First-principles data

formula, symmetry, system, functional, specific surface energy [J m-2]
KIr2B2, I4/mmm, "(001) surface, another cut", r²SCAN+rVV10, 0.83
half-Heusler MgPdSb, -, (110) surface plane, r²SCAN+rVV10, 1.13